First-principles data

Crystal, Case, Theory, Remark, Bond length Mo-O [Å], Shortest bond length Mo-Mo [Å], Longest bond length Mo-Mo [Å], Bond length Mo-Cl (to the adsorbate) [Å]
Mo(110) slab with a p(2×1) array of O adatoms in threefold-coordinated hollows (½ monolayer), "surface Mo atom (bonded to O and 10 Mo, and to Cl of the adsorbate; 1.1 Å below the adsorbate-free surface's top heavy atom; one of 2 alike) beside intact adsorbed AlCl3, coverage 0.89 per nm²", r²SCAN+rVV10, "at best metastable, as a reacted form is lower", 2.25, 2.55, 3.30, 2.77